Calculated properties

Al2BaSe4 [Cccm] | r2SCAN+D3(BJ) | directionally averaged hole effective mass (harmonic mean): 0.733 m0
Rh3IrCr12 [Fm-3] | vdW-DF3-opt2 (remark: doubtful: it includes the strain energy of another functional's geometry) | mixing enthalpy with respect to Pm-3n Cr3Ir and Pm-3n Cr3Rh: -0.614 meV/atom
Ta2HfGe2 (100) surface [P4/mbm], 10.4 Å slab | vdW-DF3-opt2 (remark: doubtful: it includes the strain energy of another functional's geometry) | surface energy γ: 2.5 J/m^2
AuPt [P63/mmc], Au_Pt⁰ center, 48-atom supercell, Pt-rich conditions | PET-OMat-S (machine-learned potential) | defect formation enthalpy ΔH_f: -0.1 eV
Pt2Rh5 (100) surface [I4/mmm], 6.7 Å slab | r2SCAN+SOC | density of states N(E) averaged over approximately E_F ± 0.2 eV: 1.640 states/eV per atom
Ga3NiIr2Ti3 (10-10) surface [P-62m], 18.4 Å slab | r2SCAN+rVV10 | surface energy γ: 2.8 J/m^2
AlCu2Ni [P4/mmm], Zn_Al center, x_Zn = 25% | DFT-r2SCAN | lattice parameter a: 3.541 angstrom | c-axis lattice parameter: 3.697 angstrom | average of the 12 shortest interatomic distances from the doping site: 2.545 angstrom | relative change in mean atomic volume: -0.312 %
InTiZr2 [P4/mmm], Ta_Zr center, 1 out of 16 | GAM | substitution energy: 0.7 eV
IrLaCaSr2 [P4/mmm], Vac_Sr⁰ center, 30-atom host supercell | DFT-r2SCAN | density of states N(E) averaged over approximately E_F ± 0.4 eV: 0.852 states/eV per atom
cesium magnesium bromide [P63/mmc] | DFT-HSE06 | lattice parameter a: 7.760 angstrom | c-axis lattice parameter: 6.564 angstrom | ρ_calc: 3.851 g/cc | mean nearest-neighbour distance: 2.916 angstrom | min. internuclear distance: 2.675 angstrom
SnNiMn (110) surface [F-43m], 6.1 Å slab | DFT-r2SCAN | vacuum work function: 4.3 eV
VSi2O6 [C2/c] | DFT-r2SCAN | total magnetic moment per atom: 0.1 μB/atom
SrAu10Zn2 [P-1], neutral Au vacancy (14-fold site), 26-atom cell, from the pure elements | DFT-PBEsol | defect formation enthalpy ΔH_f: 0.5 eV
Ag2KFrTe2 [P-3m1], Cl_Te center, 1 out of 8 | DFT-PBEsol | substitution energy: 0.4 eV
Al3NiCu [Cmcm] | HISS (remark: doubtful: it relaxed to a cell whose proportions differ from the given one's by over 8%) | calculated electronic band gap: 0.0 eV
Fe2Ga3 [P-3m1], (0001) surface, 4.9 Å film | DFT-HSE06 | calculated electronic band gap: 0.0 eV
Ga2Rh4La3 (010) surface [C2/m], 4.2 Å slab | DFT-HSE06 | density of states N(E) averaged over approximately E_F ± 0.2 eV: 0.541 states/eV per atom
Ga4InBP6 [P3m1], Ga_In⁰ center, 48-atom host supercell | DFT-HSE06 | calculated largest energy gap near the Fermi level: 1.120 eV | calculated gap between the highest occupied and lowest unoccupied levels: 1.120 eV
Mo2W4Ta3 [P-3m1], Mo_Ta⁰ center (next to 1 Mo, 3 Ta and 4 W), 36-atom cell, chemical potentials of the pure elements | r2SCAN+rVV10+SOC (remark: doubtful: it includes the strain energy of another functional's geometry) | defect formation enthalpy ΔH_f: 0.0 eV
Al6Cu2CoIr [P3m1], Mn_Ir center, 1 out of 4 | DFT-HSE06 | density of states N(E) averaged over approximately E_F ± 0.4 eV: 0.259 states/eV per atom
As2PS6 [P-31m] | PBEsol+D3(BJ) | density of states N(E) averaged over approximately E_F ± 0.4 eV: 0.312 states/eV per atom
Zr3Ti2Ag [P4/mmm], (110) surface, 8.7 Å film | PET-OMat-S (machine-learned potential) | surface energy γ: 1.4 J/m^2
BiCa2PO6 [Cmc21] | r2SCAN+D4 (remark: doubtful: it includes the strain energy of another functional's geometry) | formation energy: -2.8 eV per atom
dimolybdenum carbide (010) surface [Pnnm], 7.8 Å slab | DFT-r2SCAN | density of states N(E) averaged over approximately E_F ± 0.2 eV: 0.776 states/eV per atom